Simulation summary

Within rev-vdW-DF2, the band of the symmetric In-C stretch of CH3 bonded to In (one mode per cell) at the reacting site after the step Hf-O-H* + InMe3 → Hf-O-InMe2* + CH4 (earlier: HfCl4 binds at O-H and loses Cl as HCl, then H2O replaces the grafted group's Cl with OH, releasing HCl (three times)) on hydroxylated α-cristobalite SiO2(101) (single silanols, 4.9 OH/nm²) (computational cell 1.6 nm² in area) (remark: not checked against measurements; the product may have lower forms) is found to have an IR intensity per cell with the field normal to the surface of 0.0 km/mol.